First-principles data

Within PBE0-D3(BJ), the gas-phase reaction Pt(CO)3(py) → Pt(CO)3 + pyridine (py: pyridine) (remark: not checked against measurements) is found to have a bond dissociation enthalpy at 298 K of 25.6 kJ/mol and a reaction entropy at 298 K and 1 bar of 138 J/(mol K).
Within ωB97M-V//PBE0-D3(BJ), the gas-phase reaction NiCl2(NH2Me) → NiCl2 + MeNH2 (remark: this method missed its lab check) is found to have a bond dissociation enthalpy at 298 K of 130.8 kJ/mol, a Gibbs energy of reaction at 298 K and 1 bar of 91 kJ/mol, a Gibbs energy of reaction at 500 K and 1 bar of 63 kJ/mol and a Gibbs energy of reaction at 700 K and 1 bar of 36 kJ/mol.
the gas-phase reaction ScCl2(OH) → ScCl2 + OH was studied in PBE0-D3(BJ) (remark: not checked against measurements), where its bond dissociation enthalpy at 298 K equals 519.4 kJ/mol and its reaction entropy at 298 K and 1 bar equals 140 J/(mol K).
Within ωB97M-V//PBE0-D3(BJ), the gas-phase reaction VO(OiPr)3 → V(OiPr)3 + O (remark: not checked against measurements; the functionals disagree widely) is found to have a bond dissociation enthalpy at 298 K of 567.6 kJ/mol, a Gibbs energy of reaction at 298 K and 1 bar of 509 kJ/mol, a Gibbs energy of reaction at 500 K and 1 bar of 471 kJ/mol and a Gibbs energy of reaction at 700 K and 1 bar of 433 kJ/mol.
Within CCSD(T)//PBE0-D3(BJ), the gas-phase reaction Ir(hfac)(C2H4)2 → Ir(hfac)(C2H4) + C2H4 (hfac: hexafluoroacetylacetonato) (remark: not checked against measurements) is found to have a bond dissociation enthalpy at 298 K of 239.4 kJ/mol.
Within ωB97M-V//PBE0-D3(BJ), the gas-phase reaction Ge(iBu)Cl3 → GeCl3 + iBu is found to have a bond dissociation enthalpy at 298 K of 321.2 kJ/mol, a Gibbs energy of reaction at 298 K and 1 bar of 263 kJ/mol, a Gibbs energy of reaction at 500 K and 1 bar of 222 kJ/mol and a Gibbs energy of reaction at 700 K and 1 bar of 180 kJ/mol.
Within r2SCAN-D4//PBE0-D3(BJ), the gas-phase reaction Ir(Me-amd)(chd) → Ir(chd) + Me-amd (Me-amd: N,N'-dimethylacetamidinato, chd: 1,3-cyclohexadiene) (remark: not checked against measurements) is found to have a bond dissociation enthalpy at 298 K of 452.0 kJ/mol.
the gas-phase reaction Mo(OMe)6 → Mo(OMe)5 + OMe was studied in ωB97M(2)//PBE0-D3(BJ) (remark: not checked against measurements), where its bond dissociation enthalpy at 298 K equals 239.1 kJ/mol.
the gas-phase reaction BCl2(OiPr) → BCl(OiPr) + Cl was studied in CCSD(T)//PBE0-D3(BJ) (remark: not checked against measurements), where its bond dissociation enthalpy at 298 K equals 495.9 kJ/mol.
Within ωB97M-V//PBE0-D3(BJ), the gas-phase reaction Mg(NCO)2 → Mg(NCO) + NCO (remark: not checked against measurements) is found to have a bond dissociation enthalpy at 298 K of 463.4 kJ/mol, a Gibbs energy of reaction at 298 K and 1 bar of 415 kJ/mol, a Gibbs energy of reaction at 500 K and 1 bar of 380 kJ/mol and a Gibbs energy of reaction at 700 K and 1 bar of 345 kJ/mol.
Within ωB97M-V//PBE0-D3(BJ), the gas-phase reaction Ru(tBu-amd)2(CO)2 → Ru(tBu-amd)(CO)2 + tBu-amd (tBu-amd: N,N'-di-tert-butylacetamidinato) (remark: not checked against measurements) is found to have a bond dissociation enthalpy at 298 K of 321.1 kJ/mol, a Gibbs energy of reaction at 298 K and 1 bar of 241 kJ/mol, a Gibbs energy of reaction at 500 K and 1 bar of 186 kJ/mol and a Gibbs energy of reaction at 700 K and 1 bar of 132 kJ/mol.
the gas-phase reaction GaMe2(NHiPr) → GaMe2 + NHiPr was studied in PBE0-D3(BJ) (remark: not checked against measurements), where its bond dissociation enthalpy at 298 K equals 350.8 kJ/mol and its reaction entropy at 298 K and 1 bar equals 189 J/(mol K).